First-principles data

cobalt chromium oxide Co2Cr2O7 (C2/m) by r²SCAN+U → largest site-resolved magnetic moment 2.54 Bohr magnetons, saturation magnetization 0.00 T, FM stabilisation energy against the most favourable competing order -21 meV per magnetic atom
RbSbF6 (R-3) by HSE06 → volume per atom 17.7 Å3/atom
NbTl3Po4 (I-43m) by HSE06 → calculated band-gap energy 1.46 eV
manganese technetium oxide MnTcO3 (R3c), j: 0.3, double counting: following, kelvin: 600 by PBEsol+DMFT at 600 K with J = 0.3 eV → share of the density of states projected onto magnetic ions at the poorer gap edge in dynamical mean-field theory (0 if there is no gap or a wide band sets it) 60 %